Simulation summary

At the DFT-r2SCAN level, Sr2CuTe2F2 (P-4m2) (at 300 K) shows a phonon frequency below which 50% of the heat is carried for a grain size of 100 nm of 49 cm-1 and a phonon frequency below which 90% of the heat is carried for a grain size of 100 nm of 153 cm-1.